First-principles data

| compound | functional | remark | result |
|---|---|---|---|
| CoCr on a-HfSiO4 | r²SCAN with HSE06 band edges | a learned potential made the glass; doubtful | Schottky barrier to the valence band 4.50 eV |
| GaZr on amorphous SiO2 | r²SCAN with HSE06 band edges | a learned potential made the glass; doubtful | Schottky barrier to the valence band 5.35 eV |
| LuNb on amorphous HfO2 | r²SCAN with HSE06 band edges | a learned potential made the glass; doubtful | Schottky barrier to the valence band 4.54 eV |
| a-Ga0.9Hf0.1O1.13N0.28 in contact with GaN | r²SCAN with hybrid band edges | a learned potential made the glass | valence band offset (VBO, barrier for holes from GaN into Ga0.9Hf0.1O1.13N0.28) 0.418 eV |
| Tc3Zr on a-ZrO2 | r²SCAN with HSE06 band edges | a learned potential made the glass; doubtful | Schottky barrier to the valence band 3.86 eV |
| P-3m1 Sb2Te(0001) on I4/mmm Bi2O2Te(101) | r²SCAN+rVV10 with HSE06 band edges | this method failed a lab check: a barrier's change between two metals on one substrate | Schottky barrier to the valence band 0.172 eV |
| CoNb on a-Al2O3 | r²SCAN with HSE06 band edges | a learned potential made the glass; doubtful | Schottky barrier to the valence band 4.48 eV |
| NbSn on a-ZrO2 | r²SCAN with HSE06 band edges | a learned potential made the glass; doubtful | Schottky barrier to the valence band 3.65 eV |
| Mo3Hf on a-Al2O3 | r²SCAN with HSE06 band edges | a learned potential made the glass; doubtful | Schottky barrier to the valence band 4.46 eV |